DFT results

At the r2SCAN+rVV10 level, a surface Zr atom (bonded to 6 O, and to N of the adsorbate; 1.5 Å below the adsorbate-free surface's top heavy atom; one of 2 alike) beside the adsorbed product of the step O-H* + Ti(NMe2)4 → O-Ti(NMe2)3* + HNMe2 on hydroxylated monoclinic ZrO2(-111), with 4.5 bridging OH per nm² (coverage 0.75 per nm²) (remark: the product may have lower forms) shows a min. Zr-O bond distance of 2.08 Å, a largest bonded Zr–O distance of 2.30 Å and a d(Zr–N_ads) of 2.40 Å.